r2SCAN meta-GGA predicts that a Zn atom (bonded to 3 O; to 4 O without the defect; 2.77 Å from the defect) at an O vacancy (charge +2; the missing O was bonded to 1 Ga and 2 Zn; nearest metals Zn at 2.0 Å, Ga at 2.4 Å, Zn at 2.7 Å, Zn at 2.8 Å and Ga at 3.3 Å) in amorphous In-Ga-Zn-O (In:Ga:Zn = 2:1:3) (remark: such values missed their lab check; a learned potential made the glass; includes a lasting rearrangement of the glass) has a ⁶⁷Zn C_Q of 46.8 MHz and an electric-field-gradient (EFG) asymmetry η of 0.55.

HSE06 on r2SCAN geometries predicts that a Zn atom (bonded to 4 O; 3.32 Å from the defect) at an O vacancy with one H 2.7 Å away (charge -1; as H on metal; the missing O was bonded to 1 In and 3 Zn; the metals nearest to the vacant site are Zn at 1.6 Å, Zn at 1.8 Å, In at 2.0 Å, Zn at 2.2 Å and Zn at 3.1 Å) in amorphous In-Ga-Zn-O (In:Ga:Zn = 5:1:6) (remark: such values missed their lab check; a learned potential made the glass; it may ionize in a larger cell; metals trap two of the electrons, and in HSE06 such forms are almost never as stable as charge +1) has a ⁶⁷Zn C_Q of 25.6 MHz.

HSE06 on r2SCAN geometries gives a Zn atom (bonded to 4 O at 1.88 to 2.06 Å) in amorphous In-Zn oxide (In:Zn = 1:2) (defect-free, quenched sample 4) (remark: such values missed their lab check; a learned potential made the glass) a ⁶⁷Zn C_Q of -18.8 MHz.

r2SCAN meta-GGA predicts that a Zn atom (bonded to 4 O; 3.90 Å from the defect) at an O vacancy holding one H (charge -1; as H on metal; the missing O was bonded to 1 Ga and 2 Zn; nearest metals Zn at 1.6 Å, Ga at 1.7 Å, Zn at 2.1 Å, Zn at 3.2 Å and Ga at 3.3 Å) in amorphous In-Ga-Zn-O (In:Ga:Zn = 1:1:2) (remark: such values missed their lab check; a learned potential made the glass; it may ionize in a larger cell; metals trap two of the electrons, and in HSE06 such forms are almost never as stable as charge +1) has a ⁶⁷Zn C_Q of -30.4 MHz and an electric-field-gradient (EFG) asymmetry η of 0.52.

r2SCAN meta-GGA gives a Zn atom (bonded to 4 O at 1.94 to 2.02 Å) (the lower in coupling of 2 such) in gallium zinc oxide (amorphous, 1 Ga per 2 Zn) (pristine, quenched model 7) (remark: such values missed their lab check; a learned potential made the glass) a ⁶⁷Zn C_Q of -13.7 MHz and an electric-field-gradient (EFG) asymmetry η of 0.46.

r2SCAN meta-GGA predicts that a Zn atom (bonded to 4 O at 1.95 to 2.05 Å) in indium zinc oxide (amorphous, 1 In per 3 Zn) (pristine, quenched model 6) (remark: such values missed their lab check; a learned potential made the glass) has a ⁶⁷Zn C_Q of 18.3 MHz and an electric-field-gradient (EFG) asymmetry η of 0.54.

r2SCAN meta-GGA gives a Zn atom (bonded to 4 O at 1.90 to 2.06 Å) in gallium zinc oxide (amorphous, 1 Ga per 5 Zn) (pristine, quenched model 3) (remark: such values missed their lab check; a learned potential made the glass) a ⁶⁷Zn C_Q of -18.6 MHz and an electric-field-gradient (EFG) asymmetry η of 0.80.

HSE06 on r2SCAN geometries predicts that a Zn atom (bonded to 4 O at 1.91 to 2.05 Å) in gallium zinc oxide (amorphous, 2 Ga per 1 Zn) (pristine, quenched model 8) (remark: such values missed their lab check; a learned potential made the glass; the sign means little, as η is near 1) has a ⁶⁷Zn C_Q of -20.7 MHz.

HSE06 on r2SCAN geometries gives a Zn atom (bonded to 4 O at 1.88 to 2.12 Å) in indium zinc oxide (amorphous, 1 In per 5 Zn) (pristine, quenched model 6) (remark: such values missed their lab check; a learned potential made the glass) a ⁶⁷Zn C_Q of -28.1 MHz.

r2SCAN meta-GGA predicts that a Zn atom (bonded to 4 O at 1.92 to 2.02 Å) in amorphous In-Ga-Zn-O (In:Ga:Zn = 3:1:1) (pristine, quenched model 5) (remark: such values missed their lab check; a learned potential made the glass) has a ⁶⁷Zn C_Q of -18.7 MHz and an electric-field-gradient (EFG) asymmetry η of 0.34.

HSE06 on r2SCAN geometries gives a Zn atom (bonded to 3 O at 1.84 to 1.90 Å) in amorphous In-Ga-Zn-O (In:Ga:Zn = 1:3:6) (pristine, quenched model 7) (remark: such values missed their lab check; a learned potential made the glass) a ⁶⁷Zn C_Q of 60.4 MHz.

r2SCAN meta-GGA gives a Zn atom (bonded to 4 O at 1.92 to 1.99 Å) in amorphous In-Ga-Zn-O (In:Ga:Zn = 1:1:4) (pristine, quenched model 6) (remark: such values missed their lab check; a learned potential made the glass) a ⁶⁷Zn C_Q of 14.2 MHz and an electric-field-gradient (EFG) asymmetry η of 0.43.

LAK on r2SCAN geometries predicts that a Zn atom (bonded to 4 O; 2.54 Å from the defect) at an O vacancy with one H 2.0 Å away (charge -1; as H on metal; the missing O was bonded to 1 In and 3 Zn; the metals nearest to the vacant site are In at 1.6 Å, Zn at 1.9 Å, Zn at 2.1 Å, Zn at 2.6 Å and Zn at 3.3 Å) in indium zinc oxide (amorphous, 1 In per 1 Zn) (remark: such values missed their lab check; a learned potential made the glass; it may ionize in a larger cell; metals trap two of the electrons, and in HSE06 such forms are almost never as stable as charge +1) has a ⁶⁷Zn C_Q of 22.7 MHz.

HSE06 on r2SCAN geometries predicts that a Zn atom (bonded to 5 O; 3.41 Å from the defect) at interstitial H (charge +1; as a hydroxyl; nearest metals Ga at 2.5 Å, In at 2.6 Å, In at 2.6 Å, In at 2.9 Å and In at 3.1 Å) in amorphous In-Ga-Zn oxide (In:Ga:Zn = 5:1:3) (remark: such values missed their lab check; a learned potential made the glass) has a ⁶⁷Zn C_Q of -14.3 MHz.

r2SCAN meta-GGA gives a Zn atom (bonded to 4 O; to 5 O without the defect; 2.84 Å from the defect) at interstitial H (charge -1; as H on metal; nearest metals Zn at 1.7 Å, In at 1.9 Å, Zn at 2.8 Å, Zn at 3.0 Å and Zn at 3.4 Å) in indium zinc oxide (amorphous, 2 In per 1 Zn) (remark: such values missed their lab check; a learned potential made the glass; usually not the lowest form at this charge; includes a lasting rearrangement of the glass; the sign means little, as η is near 1) a ⁶⁷Zn C_Q of 24.6 MHz and an electric-field-gradient (EFG) asymmetry η of 0.90.

r2SCAN meta-GGA gives a Zn atom (bonded to 4 O at 1.88 to 2.19 Å) in amorphous In-Ga-Zn-O (In:Ga:Zn = 2:3:1) (pristine, quenched model 4) (remark: such values missed their lab check; a learned potential made the glass) a ⁶⁷Zn C_Q of 33.8 MHz and an electric-field-gradient (EFG) asymmetry η of 0.84.

HSE06 on r2SCAN geometries predicts that a Zn atom (bonded to 4 O at 1.87 to 2.03 Å) in gallium zinc oxide (amorphous, 1 Ga per 1 Zn) (pristine, quenched model 6) (remark: such values missed their lab check; a learned potential made the glass) has a ⁶⁷Zn C_Q of -24.1 MHz.

HSE06 on r2SCAN geometries gives a Zn atom (bonded to 5 O; 3.68 Å from the defect) at an O vacancy holding one H (charge -1; as H on metal; the missing O was bonded to 3 Ga and 1 Zn; nearest metals Ga at 1.5 Å, Ga at 1.8 Å, Zn at 2.2 Å, Ga at 2.4 Å and Zn at 3.4 Å) in amorphous In-Ga-Zn-O (In:Ga:Zn = 1:4:1) (remark: such values missed their lab check; a learned potential made the glass; it may ionize in a larger cell; metals trap two of the electrons, and in HSE06 such forms are almost never as stable as charge +1) a ⁶⁷Zn C_Q of 18.8 MHz.

r2SCAN meta-GGA predicts that a Zn atom (bonded to 5 O; 3.30 Å from the defect) at interstitial H (charge -1; as a hydroxyl; nearest metals Ga at 2.4 Å, Ga at 2.4 Å, Zn at 2.6 Å, Ga at 3.2 Å and Ga at 3.3 Å) in amorphous InGaZnO4 (cooled at 3 K/ps) (remark: such values missed their lab check; a learned potential made the glass; it may ionize in a larger cell; metals trap two of the electrons, and in HSE06 such forms are almost never as stable as charge +1) has a ⁶⁷Zn C_Q of 13.4 MHz and an electric-field-gradient (EFG) asymmetry η of 0.88.

HSE06 on r2SCAN geometries gives a Zn atom (neighbours O at 1.93, 1.94 and 1.97 Å; H at 1.63 Å; nearest metal Zn at 3.06 Å; 1.63 Å from the defect) at interstitial H (charge -1; as H on metal; nearest metals Zn at 1.6 Å, In at 1.9 Å, Ga at 3.4 Å, Zn at 3.5 Å and Zn at 3.5 Å) in amorphous In-Ga-Zn-O (In:Ga:Zn = 2:1:2) (remark: such values missed their lab check; a learned potential made the glass; usually not the lowest form at this charge) a ⁶⁷Zn C_Q of 5.5 MHz and an electric-field-gradient (EFG) asymmetry η of 0.75.

r2SCAN meta-GGA gives a Zn atom (bonded to 4 O; 2.36 Å from the defect) at interstitial H (charge +1; as a hydroxyl; nearest metals Ga at 2.3 Å, Zn at 2.4 Å, Zn at 2.4 Å, Ga at 2.7 Å and Zn at 2.7 Å) in amorphous In-Ga-Zn-O (In:Ga:Zn = 1:3:2) (remark: such values missed their lab check; a learned potential made the glass) a ⁶⁷Zn C_Q of 21.0 MHz and an electric-field-gradient (EFG) asymmetry η of 0.72.

r2SCAN meta-GGA gives a Zn atom (bonded to 4 O; 3.98 Å from the defect) at an O vacancy holding one H (charge +1; as H on metal; the missing O was bonded to 2 In and 1 Zn; nearest metals Zn at 1.9 Å, In at 2.2 Å, In at 2.6 Å, Zn at 2.7 Å and In at 3.3 Å) in indium zinc oxide (amorphous, 5 In per 1 Zn) (remark: such values missed their lab check; a learned potential made the glass; includes a lasting rearrangement of the glass; the sign means little, as η is near 1) a ⁶⁷Zn C_Q of -24.3 MHz and an electric-field-gradient (EFG) asymmetry η of 0.90.